First-principles data

## Hf3ZrO8 (Amm2), -1.6% uniaxial strain along [100]
r²SCAN+rVV10 results
remark: doubtful
hole effective mass (harmonic mean over directions): 1.181 mₑ

## CdZnTe₂ (Pmm2, No. 25), +1.5% biaxial strain in the (001) plane, other dimensions held
DFT (PBEsol) results
hole effective mass (harmonic mean over directions): 0.140 mₑ

## C40 chromium disilicide, +2.4% uniaxial strain along [0001], other dimensions held
DFT (r2SCAN) results
hole effective mass (harmonic mean over directions): 1.222 mₑ
E_strain: 8.833 meV atom⁻¹
stress along the uniaxial loading direction (positive for tension): 9.827 GPa
lab value: unstrained CrSi2 (C40, P6222): hole mass = 3.2 m_e (density-of-states)

## BaSrZr₂O₆ (Pmm2, No. 25)
DFT (r2SCAN) results
remark: doubtful
hole effective mass (harmonic mean over directions): 1.418 mₑ

## PbB₂GeO₆ (R3̄, No. 148)
DFT (PBEsol) results
hole effective mass (harmonic mean over directions): 1.858 mₑ

## 3R-MoSSe (R3m, No. 160), -2% biaxial strain in the (0001) plane
GLLB-SC results
hole effective mass (harmonic mean over directions): 0.955 mₑ

## Sn₃S₂Se₄ (P3̄m1, No. 164)
rev-vdW-DF2 results
hole effective mass (harmonic mean over directions): 0.541 mₑ

## Sn₃As₄ (P4̄3m, No. 215)
revTPSS results
hole effective mass (harmonic mean over directions): 0.366 mₑ
arithmetic mean of the Voigt and Reuss shear moduli: 22.66 GPa
modulus of elasticity (Hill average): 57.37 GPa
elastic stiffness c11: 60.92 GPa
elastic stiffness c12: 30.80 GPa

## rock-salt zinc oxide (Fm3̄m, No. 225), +1.6% biaxial strain in the (001) plane, other dimensions held
RPBE results
hole effective mass (harmonic mean over directions): 0.807 mₑ
lab value: unstrained ZnO (P63mc): hole mass = 0.59 m_e (overall value)

## SnSi₆C₇ (R3m, No. 160), +1% biaxial strain in the (0001) plane
DFT (PBEsol) results
hole effective mass (harmonic mean over directions): 0.617 mₑ
E_strain: 3.518 meV atom⁻¹
average in-plane stress (σ_xx + σ_yy)/2 (tensile > 0): 5.066 GPa

## Be₂BVO₆ (R3, No. 146)
DFT (PBEsol) results
hole effective mass (harmonic mean over directions): 1.811 mₑ

## YScTa₂O₈ (P2, No. 3), +0.5% biaxial strain in the (001) plane
DFT (PBEsol) results
remark: doubtful
hole effective mass (harmonic mean over directions): 2.815 mₑ

## rutile tin dioxide, +1.6% biaxial strain in the (001) plane, other dimensions held
PBE+D3(BJ) results
hole effective mass (harmonic mean over directions): 1.488 mₑ
E_strain: 6.428 meV atom⁻¹
average in-plane stress (σ_xx + σ_yy)/2 (tensile > 0): 5.380 GPa

## magnesium oxide (MgO) (P4/mmm, No. 123)
r²SCAN+SOC results
hole effective mass (harmonic mean over directions): 2.479 mₑ

## SnSiO4 (Pmn21)
DFT (r2SCAN) results
hole effective mass (harmonic mean over directions): 1.556 mₑ

## InGaAlN₃ (Cm, No. 8), -1.5% biaxial strain in the (001) plane
DFT (PBEsol) results
hole effective mass (harmonic mean over directions): 0.466 mₑ
E_strain: 5.296 meV atom⁻¹
average in-plane stress (σ_xx + σ_yy)/2 (tensile > 0): -4.509 GPa